HSEsol run on Bi8Al16Se31S [P1, no. 1] finished: volume per atom = 27 Å³/atom
r²SCAN run on Gd2WO6 [C2/c] finished: volume per atom = 13 Å³/atom
r2SCAN+rVV10 run on BaRhAs [P63/mmc, no. 194] finished: volume per atom = 25 Å³/atom
r²SCAN run on Li3ScBi2 [P-3m1, no. 164] finished: volume per atom = 21 Å³/atom
r²SCAN run on beta-Mn2GeO4 finished: volume per atom = 11 Å³/atom
r²SCAN run on HfBeSi [P63/mmc, no. 194] finished: volume per atom = 14 Å³/atom
r²SCAN run on ZrMnIr [Imma, no. 74] finished: volume per atom = 16 Å³/atom
r2SCAN+rVV10 run on Sc5Te3 [P63/mcm, no. 193] finished: volume per atom = 22 Å³/atom
HSE06+D3 run on Ho2O2Te [I4/mmm, no. 139] finished: volume per atom = 18 Å³/atom
r²SCAN run on BaO3 [Aea2] finished: volume per atom = 17 Å³/atom
r²SCAN run on CdZn4S5 [R3m, no. 160] finished: volume per atom = 21 Å³/atom
r²SCAN run on ZrOsAs [Pnma, no. 62] finished: volume per atom = 17 Å³/atom